r²SCAN gives Mg3Cd2HgS6 (space group P3m1) (remark: doubtful) a phonon thermal conductivity along the c-axis at 300 K of 1.332 W/(m K).
r²SCAN+rVV10 predicts that TaV2Ru3Co3Pt3 (space group P-1, triclinic) has a DOS near EF (about ±0.4 eV) of 0.695 states/eV per atom and a ΔE_mix vs. Pmmm VRuCoPt and Pmmm TaRuCoPt of 12.31 meV/atom.
r²SCAN gives LuHgOS (space group Cmme, orthorhombic) a cell volume per atom of 18.8 A^3/atom.
HSE gives LaSiAl (space group P63/mmc, hexagonal) (remark: doubtful) a DOS near EF (about ±0.2 eV) of 0.186 states/eV per atom.
r²SCAN predicts that RaSrSTe (space group R3m) (+2% uniaxial strain along [0001]) (remark: without LO-TO splitting) has a highest optical phonon frequency at Γ of 178 1/cm.
r²SCAN gives BaCaAg2Sn2 (space group Imm2, orthorhombic) (-1.5% isotropic strain within the (100) plane) a frequency of the lowest Γ-point optical mode (negative values denote imaginary frequencies) of 50.48 1/cm.
GGA-PBEsol predicts that VNbP2 (space group P-3m1, trigonal) has a compression modulus of 191 GPa.
GGA-PBEsol predicts that InP (space group P-6m2, hexagonal) has a frequency of the lowest Γ-point optical mode (negative values denote imaginary frequencies) of 141.3 1/cm.